DFT results

trigonal ScGaAlN<sub>3</sub> (space group P3m1), uniaxial strain ∥ [1-100]: +1% by M06-SX → computed smallest direct gap 3.610 eV